{"compound": "Sc2HfO5", "space_group": "Cmcm", "method": "r²SCAN", "high-frequency dielectric constant": 3.88, "wavenumber of the lowest optical phonon at the Γ point [cm⁻¹]": 90, "ω_max(Γ) with LO–TO splitting [cm⁻¹]": 829}